| compound | symmetry | system | theory | remark | result |
|---|---|---|---|---|---|
| polar orthorhombic (Pca21) HfO$_{2}$ with K on 6.25% of the cation sites and compensating vacancies on 4.69% of the O sites | - | no applied stress, one SQS realization with cell contents Hf$_{30}$K$_{2}$O$_{61}$ | r2SCAN+rVV10 | not checked against measurements; the polar phase is strongly distorted | mean optical permittivity 4.59 |
| ScF3(100) at its sixfold site | - | reaction Sc* + 3 F* + 3 HI(g) → Sc vacancy + ScI3(g) + 3 HF(g) at a top Sc atom (originally bonded to 6 F), 1.62 nm² cell | RPBE//r2SCAN+rVV10 | r2SCAN+rVV10 missed its lab check on which materials etch; includes a rearrangement of the surface; the vacancy's form may be peculiar to r2SCAN+rVV10 | overall reaction energy per atom removed 4.97 eV |
| SiO$_{2}$/4H-SiC(11$\bar{2}$0) | - | C atom (bonded to 3 Si at 1.77 to 1.79 Å; 2.2 Å from the defect's centre; 0.7 Å into the 4H-SiC from the interface) at a Si vacancy with added 2 H (charge -2; 2.2 Å into the 4H-SiC from the interface) in a stack | r2SCAN ΔSCF on HSE06 geometries | atoms' shifts narrowly missed their lab check; one small model of the interface | core-level C 1s binding-energy shift (relative to the same atom without the defect) -2.73 eV |
| silicon carbodiimide nitride | Aea2 | Mo$_\text{i}$ defect | HSE06 | a lower state may be missing; less sure for a partly filled d or f shell; the host's gap may be too narrow; this method missed its lab check | transition level above valence band (0/-1) 3.68 eV; transition level below conduction band (0/-1) 2.11 eV |
| InGaZnO$_{4}$ in a low-density amorphous state at 5.53 g/cm³ | - | O vacancy (charge +2) | r2SCAN | not checked against measurements; a learned potential made the glass; with the core hole its sign may differ; some sites include a lasting rearrangement of the glass | scatter (1σ) of the initial-state O 1s binding-energy shift (among 33 sites, each averaged over the O within 4 Å of the defect, relative to the same atoms without it) 0.15 eV |
| reaction Ni(CH2CHCH2)(Cp)* → Ni(CH2CHCH2)* + (Cp)* on Al/Ni-terminated NiAl(110) precovered with 5.3 CH3 per nm² | - | surface cell area 0.94 nm² | RPBE//rev-vdW-DF2 | the saddle has no imaginary mode on a rigid slab; a lower path may have been missed; DFT didn't follow the whole path | energy of the transition state relative to the gas-phase reactant 2.38 eV |
| hexagonal lanthanum sesquioxide | P$\bar{3}$m1 | (Va$_\text{La}$ + F$_\text{O}$) complex, charge -3, spin 1/2, on the O site with 4 La at a mean 2.39 Å, about Cs symmetry, nucleus: La with 7 O at 2.31 to 2.72 Å, 3.96 Å from the atom with the most spin, mean of 2 alike | r2SCAN on HSE06 geometries | - | net spin on the atom (in its Voronoi cell) 0.006 electrons |
| the reaction N2* → 2 N* on Si-terminated tetragonal WSi2(112) precovered with 14.5 Si per nm² | - | 1.24 nm² cell | RPBE//rev-vdW-DF2 | not checked against measurements; the surface itself rearranges; the layer rearranges into a lower form than its reference; an adsorbed state may be short-lived; the search may have missed a lower arrangement of the layer | reaction energy (each species adsorbed separately) -2.40 eV |
| Ta | Im-3m | interstitial B, under 1 bar each of B2H6 and H2, if no compound forms | r2SCAN+rVV10 on rescaled r2SCAN geometries | the same calculation in r2SCAN missed its lab check on heats of solution; beyond the dilute limit, so only a formal value | log10 of the solubility in B atoms per host atom (100 °C) 8.4; log10 of the solubility in B atoms per host atom (400 °C) 7.1; log10 of the solubility in B atoms per host atom (800 °C) 6.6 |
| a-SiO$_{2}$ (4.1 Si-CH$_{3}$/nm²) | - | Hf atom (bonded to 4 O, and to O of the surface) of intact adsorbed Hf(OEt)4, surface concentration Γ = 0.34 nm⁻² | HSE06 ΔSCF on r2SCAN+rVV10 geometries | its lab check passed, but had no case like this; one small patch, and a learned potential made the glass; its calibration, in a metal, may not carry over; less sure for a transition metal in a compound | core-level Hf 4f7/2 binding energy (from the vacuum level of the adsorbate-free surface, calibrated to one measured line) 20.64 eV |
| amorphous In-Ga-Zn oxide (In:Ga:Zn = 1:1:4) | - | O atom (bonded to 2 In and 2 Zn; 3.10 Å from the defect) at an O vacancy (charge 0; the missing O was bonded to 1 Ga and 2 Zn; nearest metals Ga at 1.5 Å, Zn at 1.7 Å, Zn at 2.2 Å, Zn at 3.1 Å and Zn at 3.2 Å) | HSE06 on r2SCAN geometries | such values missed their lab check; a learned potential made the glass | quadrupole coupling C_Q of ¹⁷O 1.83 MHz |
| F_S + V_S pair on opposite faces of a free-standing 2H-WS$_{2}$ monolayer | - | - | dielectric-dependent range-separated hybrid r2SCAN | the same atoms are lower as another defect; such values missed their lab check | transition level above valence band (+1/0) 1.23 eV; transition level below conduction band (+1/0) 1.70 eV; transition level relative to the vacuum level (+1/0) -5.20 eV; transition level above valence band (0/-1) 2.36 eV; transition level below conduction band (0/-1) 0.56 eV; transition level relative to the vacuum level (0/-1) -4.07 eV |
| interstitial H near the interface of SiO2 on Si(001) | - | 0.6 Å into the amorphous SiO2 from interface 1, bonded to 2 Si at charge +1, bonded to 1 Si at charge -1 | HSE06 | one site in one model; its rebonding leaves an atom further out short of a bond; this method missed its lab check | isotropic Si-29 hyperfine coupling of the atom with the most spin (charge state 0) -257.4 MHz |
| amorphous InGaO_x (In/Ga = 1/5) | - | O atom (bonded to 3 Ga at 1.87 to 2.00 Å), non-defective cell, melt-quench realization 3 | LAK on r2SCAN geometries | such values missed their lab check; a learned potential made the glass | quadrupole coupling C_Q of ¹⁷O 4.90 MHz |
| the reaction MoO2(acac)2* + O* → MoO2(CH3C(O)CHC(CH2)O)(acac)* + OH* on Mo(111) | - | acac: acetylacetonate | RPBE//rev-vdW-DF2 | - | activation barrier from the separately adsorbed reactants 0.79 eV |
| inward diffusion of B at the Cu(100) surface | - | 1.7 B atoms/nm², from its most stable site on the surface to that up to 2.15 Å deep | BEEF-vdW + harmonic transition-state theory on rescaled rev-vdW-DF2 geometries and vibrations | not checked against measurements | log10 of the rate constant in s⁻¹ (200 °C) 8.3; log10 of the rate constant in s⁻¹ (300 °C) 9.1; log10 of the rate constant in s⁻¹ (400 °C) 9.7 |